First-principles data

NiSi in Pnma, randomly placed Ir atoms on Ni sites, 12.0 per 100 lattice sites, or 24% of the Ni sites
functional: PBEsol
typical spacing from one iridium atom to the closest other iridium atom: 2.85 Å
typical dNN(Ir→Ni): 2.71 Å
typical dNN(Ir→Si): 2.35 Å
typical spacing from one nickel atom to the closest other nickel atom: 2.67 Å
typical dNN(Ni→Si): 2.28 Å
typical spacing from one silicon atom to the closest other silicon atom: 2.63 Å